Bi6Te5Se (space group P3m1), under uniaxial strain of -1% in the [1-100] direction; GFN1-xTB (tight binding); energy relative to the unstrained structure 0.325 meV per atom; axial stress under uniaxial loading (tensile positive) -0.352 GPa
Zr2CN (space group P4/mmm), under uniaxial strain of +0.75% in the [100] direction; DFT-LDA (remark: doubtful: it includes the strain energy of another functional's geometry); energy relative to the unstrained structure 2.239 meV per atom
wurtzite ZnS (space group P63mc), biaxial ε∥ = -1%, (0001) plane; SevenNet-0 (machine-learned potential); energy relative to the unstrained structure 1.770 meV per atom; mean in-plane stress (negative in compression) -1.410 GPa
LaAlRu (space group Imma), biaxial ε∥ = +0.75%, (001) plane; PET-MAD-S 1.6 (machine-learned potential); energy relative to the unstrained structure 1.088 meV per atom; mean in-plane stress (negative in compression) 1.170 GPa
Hf2Au (space group I4/mmm), +1.5% biaxial strain in the (001) plane; PET-MAD-S 1.6 (machine-learned potential); energy relative to the unstrained structure 1.666 meV per atom; mean in-plane stress (negative in compression) 0.891 GPa
In7N2P3As2 (space group Cm), biaxial ε∥ = -0.5%, (010) plane; GFN1-xTB (tight binding); energy relative to the unstrained structure 0.330 meV per atom; mean in-plane stress (negative in compression) -0.465 GPa
cubic antiperovskite Ba3NAs, under uniaxial strain of +1% in the [111] direction; PET-OMat-S (machine-learned potential); energy relative to the unstrained structure 0.606 meV per atom; axial stress under uniaxial loading (tensile positive) 0.583 GPa
Zr2Co2In (space group P4/mbm), -3% uniaxial strain along [100]; DFT (PBEsol); energy relative to the unstrained structure 6.187 meV per atom; axial stress under uniaxial loading (tensile positive) -3.997 GPa
WMoS2Se2 (space group P-6m2), (0001) biaxial strain, ε∥ = +3.6%, ε⊥ = 0; GFN1-xTB (tight binding) (remark: doubtful: it relaxed to a cell whose proportions differ from the given one's by over 8%); energy relative to the unstrained structure 27.16 meV per atom; mean in-plane stress (negative in compression) 6.195 GPa
Sc6HgAlC2 (space group P4/mmm), biaxial ε∥ = -2.25%, (001) plane; PET-OMat-S (machine-learned potential); energy relative to the unstrained structure 13.22 meV per atom; mean in-plane stress (negative in compression) -5.309 GPa
HfTiN (space group Cmmm), biaxial ε∥ = +1.5%, (001) plane; PET-MAD-S 1.6 (machine-learned potential); energy relative to the unstrained structure 7.622 meV per atom; mean in-plane stress (negative in compression) 5.706 GPa
ordered Ge0.5Si0.5O2 (space group I-4), under uniaxial strain of +2% in the [001] direction; PET-OMat-S (machine-learned potential); energy relative to the unstrained structure 1.014 meV per atom; axial stress under uniaxial loading (tensile positive) 1.054 GPa
TlGaSeTe (space group R3m), under +2.4% shear between [1-100] and [0001]; optB88-vdW (remark: doubtful: it includes the strain energy of another functional's geometry); energy relative to the unstrained structure 0.897 meV per atom
Cd5ZnS3Se3 (space group P3m1), biaxial ε∥ = +1%, (0001) plane; r2SCAN meta-GGA; energy relative to the unstrained structure 1.144 meV per atom; mean in-plane stress (negative in compression) 0.836 GPa
CoPd (space group R-3m), under uniaxial strain of -1% in the [0001] direction; MEAM (force field); energy relative to the unstrained structure 1.299 meV per atom; axial stress under uniaxial loading (tensile positive) -3.156 GPa
NbTiN2 (space group P4/mmm), biaxial ε∥ = -1%, (100) plane; MACE-MPA-0 (machine-learned potential); energy relative to the unstrained structure 2.811 meV per atom; mean in-plane stress (negative in compression) -4.447 GPa